First-principles data

| compound | theory | remark | standard deviation over sites beside voids of the effective correlation energy U [eV] |
|---|---|---|---|
| interstitial O2 in a-InGaZnO4 (cooling rate 270 K/ps) | r2SCAN | a learned potential made the glass; not checked against measurements, and a related check on crystals missed | 0.35 |